Calculated properties

* decomposition of surface-bound MoCl5 to surface-bound MoCl4 and Cl on Mo(321) with 5.4 coadsorbed Al atoms per nm², 1.11 nm² cell: harmonic transition-state theory on RPBE//rev-vdW-DF2 (remark: may be too fast, as any rise to the separated fragments isn't counted) log10 of the reaction probability per gas-surface collision at 300 °C 0.0
* the reaction CH3CH(CH3)OH* → CH3C(CH3)OH* + H* on Ir(111) precovered with 3.1 acac per nm², 1.61 nm² cell, acac: acetylacetonate: harmonic transition-state theory on RPBE//rev-vdW-DF2 (remark: the layer has a lower arrangement that the search missed; the layer rearranges into a higher form than its reference, and a lower one may exist; the search may have missed a lower arrangement of the layer; a lower path, on which other bonds change too, may exist; the barrier may be too low, as DFT didn't follow the whole path; may be too fast, as any rise to the separated fragments isn't counted) log10(s_r) at 300 °C, with s_r the reactive sticking coefficient without blocking by the layer -32.7
* dissociation of adsorbed RuCl2(CO)3 into adsorbed RuCl(CO)3 and Cl on NH-precovered Ru(0001) (7.9 NH per nm²), 1.02 nm² cell: harmonic transition-state theory on optB88-vdW//rev-vdW-DF2 (remark: the same calculation in rev-vdW-DF2 missed its lab check on clean surfaces' barriers; the barrier may be too high, as the path starts above the reactants' lowest state; the layer rearranges into a higher form than its reference, and a lower one may exist; may be too fast, as any rise to the separated fragments isn't counted) log10(s_r) at 300 °C, with s_r the reactive sticking coefficient without blocking by the layer 0.0
* the reaction Al(CH3)2Cl* → Al(CH3)2* + Cl* on Al-terminated γ-TiAl(110) precovered with 3.7 CH3CH(CH3)O per nm², 1.37 nm² cell: harmonic transition-state theory on RPBE//rev-vdW-DF2 (remark: the layer rearranges into a higher form than its reference, and a lower one may exist; the search may have missed a lower arrangement of the layer; any barrier to entering the layer is left out; no saddle, as the path falls straight to the products; may be too fast, as any rise to the separated fragments isn't counted) log10(s_r) at 300 °C, with s_r the reactive sticking coefficient without blocking by the layer -21.2
* dissociation of adsorbed Rh(CH2CHCH2)3 into adsorbed Rh(CH2CHCH2)2(CH2CHCH) and H on CH2CHCH2-precovered Rh(111) (1.9 CH2CHCH2 per nm²), 1.57 nm² cell: harmonic transition-state theory on r2SCAN+rVV10//rev-vdW-DF2 (remark: the same calculation in rev-vdW-DF2 missed its lab check on clean surfaces' barriers; the barrier may be far too high, as the path may not begin at the reactant's lowest pose; any barrier to entering the layer is left out; the slab's lower magnetic state isn't used; may be too fast, as any rise to the separated fragments isn't counted) log10(s_r) at 300 °C, with s_r the reactive sticking coefficient without blocking by the layer 0.0
* SiH3N(CH3)2(ads) → SiH2N(CH3)2(ads) + H(ads) on TaSi2(10-12) (Si termination, F precoverage 15.7 nm⁻²), 1.53 nm² cell: harmonic transition-state theory on r2SCAN+rVV10//rev-vdW-DF2 (remark: the same calculation in rev-vdW-DF2 missed its lab check on clean surfaces' barriers; the layer has a lower arrangement that the search missed; the barrier may be too high, as the path starts above the reactants' lowest state; the surface itself rearranges; counts from the reactant's rearranged layer; the top may be too high, as its layer is in a higher form than the reactant's; the search may have missed a lower arrangement of the layer; may include a further rebuilding of the surface; any barrier to entering the layer is left out; may be too fast, as any rise to the separated fragments isn't counted) log10(s_r) at 300 °C, with s_r the reactive sticking coefficient without blocking by the layer -5.8
* reaction Co(iPr-dad)2* → Co(iPr-dad)* + iPr-dad* on Co/Si-terminated CoSi(100) precovered with 2.6 CH3 per nm², 1.56 nm² cell, iPr-dad: 1,4-diisopropyl-1,4-diazabutadiene: harmonic transition-state theory on RPBE//rev-vdW-DF2 (remark: any barrier to entering the layer is left out; no saddle, and the path may rise further; may be too fast, as any rise to the separated fragments isn't counted) log10(s_r) at 300 °C, with s_r the reactive sticking coefficient without blocking by the layer -36.6